Simulation summary

Formula & Symmetry & Functional & Result \\
\hline
Ag2FeBr4 & No. 121 & r²SCAN+U+rVV10 & energy above hull (E_hull) 80 meV atom⁻¹; density ρ 4.77 g cm⁻³ \\
MnCoB3 & No. 63 & r2SCAN & mean atoms-in-molecules (AIM) basin volume for Mn 8.1 Å^3; mean atoms-in-molecules (AIM) basin volume for Co 9.0 Å^3; mean atoms-in-molecules (AIM) basin volume for B 7.1 Å^3 \\